monoclinic K1 P1 Se4 Sr1 in P2_1/m
functional: r2SCAN+rVV10
average Bader volume of K: 22.2 Å³
average Bader volume of Sr: 19.5 Å³
average Bader volume of P: 14.5 Å³
average Bader volume of Se: 36.9 Å³

La4Mg7Ge6 in C2/m
functional: r2SCAN
average Bader volume of La: 24.8 Å³
average Bader volume of Mg: 7.7 Å³
average Bader volume of Ge: 42.0 Å³